Computed values

| Compound | Symmetry | System | Method | Remark | Result |
|---|---|---|---|---|---|
| Mn4CoPdNi2 | Cmmm | under 10 GPa | DFT (r2SCAN) | - | magnetic moment 2.00 Bohr magnetons per atom |
| HfZrMo4O16 | Pm | (001) plane strained biaxially by +1.6% | CAM-B3LYP | - | calculated band gap 8.04 eV |
| Nb2Ta5 | I4/mmm | - | MACE-MPA-0 (machine-learned potential) | - | G_Hill 20.58 GPa; Young's modulus (Voigt–Reuss–Hill average) 59.56 GPa; stiffness matrix element C11 233.6 GPa; stiffness matrix element C12 163.0 GPa; stiffness matrix element C13 165.3 GPa; stiffness matrix element C33 241.0 GPa |
| Mg2CdZnTe4 | Cm | - | DFT-LDA | doubtful: it includes the strain energy of another functional's geometry | formation energy per atom -0.59 eV atom⁻¹ |